Computed values

At the rev-vdW-DF2 level, LiRhS2 (space group #164) shows a G_VRH of 41.21 GPa, an aggregate Young's modulus Y (VRH) of 104.5 GPa, an elastic constant C11 of 170.5 GPa, an elastic constant C12 of 60.93 GPa, an elastic constant C13 of 42.40 GPa and an elastic constant C33 of 87.76 GPa. According to HSE06+D3(BJ), a neutral Te_i center in Pt5Se9Te (space group #156) (45-atom cell, from the pure elements) (remark: doubtful: it includes the strain energy of another functional's geometry) has a formation energy of 0.97 eV.